DFT results

Ho$_{6}$Ni$_{2}$Ga (Immm) by GGA-PBE → heat of formation -0.38 eV atom⁻¹
Fe3Mn2Si3 (Ibam) by GGA-PBE → heat of formation -0.36 eV atom⁻¹
Pb$_{2}$CGe (P-4m2) by PET-OMat-S (machine-learned potential) → G$_{H}$ 17.71 GPa, isotropic Young's modulus in the Voigt–Reuss–Hill (VRH) scheme 47.85 GPa, C$_{11}$ 71.01 GPa, C$_{12}$ 46.69 GPa, C$_{13}$ 45.38 GPa, C$_{33}$ 65.37 GPa
MgLaNi$_{2}$S$_{6}$ (Fm-3m) by PET-OMat-S (machine-learned potential) → mean atomic volume 18.4 Å^3/atom
ReIrCu$_{2}$N$_{6}$ (R-3) by DFT-LDA → computed band-gap energy 0.00 eV
FeNi$_{2}$O$_{4}$ (Fd-3m) by GGA-PBE (remark: doubtful) → cell length a 8.111 Å, ρ$_{calc}$ 5.906 g/cm3, mean nearest-neighbour distance 1.863 Å, shortest O nearest-neighbour distance 1.809 Å, maximum distance from O to its first-shell neighbors 1.998 Å
ScPb$_{2}$TaO$_{6}$ (Pmm2), -1% biaxial strain in the (001) plane by GGA-PBEsol → mean atomic volume 13.4 Å^3/atom
Rh$_{2}$NiCu$_{2}$Al$_{5}$ (C2/m) by SevenNet-0 (machine-learned potential) (remark: without LO-TO splitting) → highest phonon wavenumber at q = 0 (without LO–TO splitting) 335 cm^-1
HfZrTaN$_{3}$ (P3m1) by GGA-PBEsol → ρ$_{calc}$ 12.21 g/cm3, mean nearest-neighbour distance 2.217 Å, cell length a 3.165 Å, c 7.724 Å, average of the 6 shortest interatomic distances from the Ta site 2.201 Å
Ho2Fe3Sb4 (I4/mmm) by GGA-PBE → mean atomic volume 21.0 Å^3/atom
Rb$_{2}$SnPbI$_{6}$ (P4/mmm) by GGA-PBEsol → bulk elastic modulus 18 GPa
MgLaInO$_{4}$ (I4mm) by SevenNet-0 (machine-learned potential) → mean atomic volume 13.0 Å^3/atom
HfN (P6$_{3}$/mmc), -1% biaxial strain in the (0001) plane by DFT-LDA → average DOS within approximately ±0.2 eV of the Fermi level 0.269 states/eV per atom
cubic PdSe$_{2}$, +3% biaxial strain in the (010) plane by r2SCAN+rVV10 → average DOS within approximately ±0.4 eV of the Fermi level 0.553 states/eV per atom, strain energy E$_{s}$ 8.677 meV/atom, mean in-plane stress σ$_{∥}$ (positive = tensile) 2.553 GPa
PtSe2, sheet, +2.4% biaxial strain in its plane by GFN1-xTB (tight binding) → computed band-gap energy 0.98 eV
ZnS (P63mc), started as P63mc (form 1) by WC (remark: doubtful: the k-mesh, or the interpolation on it, may be too coarse) → heat of formation -0.83 eV atom⁻¹ [measured: ZnS (F-43m): formation enthalpy = -205.98 kJ/mol (298 K, more stable of two crystalline forms)]